First-principles data

Within linear response in PBEsol, Pb3Bi (Pm-3m, cubic) (mu star: 0.09) is found to have an electron-phonon coupling λ of 1.52. In the lab, Pb0.75Bi0.25 (alloy, amorphous) shows an electron–phonon coupling constant of 2.7 (film, tunnelling, superconducting tunneling).